DFT results

reconstructed bare monoclinic HfO2(001) with O then replaced by 2 F at 11.4 per nm², recoil ejection of HfF from the surface, kick along the outward normal to the group HfF as a whole with ligands that it shared with its neighbours, which has 3 Hf-O, 3 Hf-F and 1 F-Hf bonds to the surface and whose Hf lies 1.41 Å below the highest atom, 1.06 nm² cell at 0 K, one trajectory after a recoil of 22.13 eV / r2SCAN molecular dynamics (remark: may be off, as the trajectory didn't conserve energy well) / gain in potential energy (at 12.87 fs) 2.57 eV / gain in potential energy (at 23.47 fs) 4.65 eV / gain in potential energy (at 37.64 fs) 6.64 eV / gain in potential energy (at 53.61 fs) 8.94 eV / gain in potential energy (at 71.78 fs) 9.27 eV / gain in potential energy (at 92.08 fs) 10.54 eV
dried amorphous SiO2 substrate with exposed, strained silicon sites and 1.4 × 10¹⁴ free OH groups per cm², Cl atom (bonded to Hf, and to Si of the surface; Cl-Hf 2.65 Å, Cl-surface Si 2.21 Å) of intact adsorbed HfCp2Cl2, coverage 0.69 per nm² / PBEsol ΔSCF on r2SCAN+rVV10 geometries (remark: its lab check passed, but had no case like this; one small patch, and a learned potential made the glass; the surface is metastable, as it has a lower form) / core-level Cl 2p3/2 binding energy (from the vacuum level of the adsorbate-free surface, calibrated to one measured line) 205.98 eV
GaEt3 adsorbed on amorphous Al2O3 with 7.2 F per nm², coverage 0.90 per nm², intact / HSE06-D3//r2SCAN+rVV10 (remark: not checked against measurements; one small patch, and a learned potential made the glass; the surface is metastable, as it has a lower form; a bond of the surface opens) / adsorption energy (negative if bound) -1.14 eV
a bilayer of GaSe-type GaInS2 (S-In-Ga-S from the bottom) on SnSe2 in AbC CaaC stacking, sites lettered from the bottom, anions in capitals, strained to a common lattice / HSE06-D3(BJ) on r2SCAN+rVV10 geometries (remark: not checked against measurements; sensitive to the layer spacing, which this method didn't relax) / energy relative to AbC AbbA stacking 115.50 meV per unit cell
C on O's site near the interface of amorphous Al2O3 on amorphous InGa3Zn2O8, 1.8 Å into the amorphous InGa3Zn2O8 from interface 1 / TASK (remark: one site in one model; one charge is only metastable; the glass itself may hold the carrier; includes a wider rearrangement of the stack; an unsure charge correction; its depth differs with its charge; the same calculation in HSE06 missed its lab check) / transition level above valence band of amorphous InGa3Zn2O8 (+6/+4) 3.05 eV
Bi dopant in an asymmetrical Σ9 [1-10] (111)/(-1-15) tilt grain boundary of FCC Cu, substituting for Cu 1.4 Å from the boundary plane, one solute atom per 1.00 nm² / DFT-r2SCAN (remark: this method missed its lab check) / segregation energy from a substitutional site in bulk Cu (negative if bound) -0.69 eV
BN in F-43m, Mg on B's site next to Si on B's site, charge +1, spin 1/2, about Cs symmetry, nucleus: B with 4 N at 1.54 to 1.56 Å, 1.54 Å from the atom with the most spin / PBEsol on HSE06 geometries / isotropic ¹¹B hyperfine coupling a -8.64 MHz / axial ¹¹B hyperfine coupling b (A∥ = a + 2b) 0.82 MHz / quadrupole coupling eQVzz/h of ¹¹B 0.26 MHz / net spin on the atom (in its Voronoi cell) 0.002 electrons
Te-doped Si3Ge (P-4m2, 1.04% of Si sites substituted, 3.8×10²⁰ cm⁻³), ordered alloy, periodic array of neutral dopants, site beside 2 Si and 2 Ge, at the undoped r2SCAN lattice, a competing form, moved to the site beside 4 Si, site symmetry -42m / DFT-r2SCAN (remark: not checked against measurements) / energy relative to the preferred form with site symmetry mm2 0.22 eV / mean nearest-neighbor distance of Te 2.647 Å / displacement of Te from the lattice site 0.00 Å
H diffusion along the coincidence interface of Ru(0001) with two sheets of graphene, matched at 13:16 surface cells, rotated by 13.9°, graphene strained by -1% and -1% / rev-vdW-DF2 (remark: the same calculation in r2SCAN missed its lab check; an idealized interface) / migration barrier of the interstitial H (along [2-1-10]) 1.01 eV / migration barrier of the interstitial H (along [01-10]) 1.01 eV
AlN(10-10) with 1 ML of OH on Al and 1 ML of H on N (1 ML = one per top-layer atom of that element), N atom (in C6H18N3Ti; bonded to 2 C and Ti; one of 3 alike) of the adsorbed product of the step O-H* + Ti(NMe2)4 → O-Ti(NMe2)3* + HNMe2, coverage 1.08 per nm² / r2SCAN ΔSCF on r2SCAN+rVV10 geometries (remark: not checked against measurements; the surface is metastable, as it has a lower form; the product may have lower forms) / core-level N 1s binding-energy shift (relative to N bonded to 2 C and Ti in gaseous Ti(NMe2)4) 0.01 eV / initial-state part of the N 1s shift (relative to N bonded to 2 C and Ti in gaseous Ti(NMe2)4) 0.81 eV / final-state (screening) part of the N 1s shift (relative to N bonded to 2 C and Ti in gaseous Ti(NMe2)4) -0.80 eV
gas-phase ion-pair formation e⁻ + Co(CO)2(NO)(PMe3) → Co(CO)2(NO)⁻ + PMe3⁺ + e⁻ / PBE0-D3(BJ)//ωB97X-D3(BJ) (remark: not checked against measurements) / thermochemical threshold energy at 0 K 7.61 eV
a-InZnO (In:Zn = 1:5), Zn atom (bonded to 4 O; 3.41 Å from the defect) at an O vacancy (charge +2; the missing O was bonded to 1 In and 3 Zn; nearest metals Zn at 2.4 Å, Zn at 2.5 Å, Zn at 2.7 Å, Zn at 3.1 Å and In at 3.1 Å) / LAK on r2SCAN geometries (remark: such values missed their lab check; a learned potential made the glass; includes a lasting rearrangement of the glass) / quadrupole coupling C_Q of ⁶⁷Zn 16.0 MHz